First-principles data

Within LAK on r2SCAN geometries, an In atom (neighbours O at 2.08, 2.08, 2.17, 2.21, 2.22 and 2.48 Å; nearest metal Ga at 3.02 Å; 3.45 Å from the defect) at an O vacancy holding one H (charge 0; as H on metal; the missing O was bonded to 2 In and 1 Ga; nearest metals Ga at 2.0 Å, In at 2.3 Å, In at 2.9 Å, Ga at 3.0 Å and In at 3.5 Å) in amorphous InGaZnO4 of low density (5.24 g/cm³) (remark: a learned potential made the glass; it may ionize in a larger cell; this form is never the stable one in HSE06) is found to have an integrated s spin density within the atom's PAW sphere of 0.007 electrons, an atomic p spin population (PAW sphere) of 0.002 electrons and a d-orbital spin population in the atom's PAW sphere of 0.000 electrons.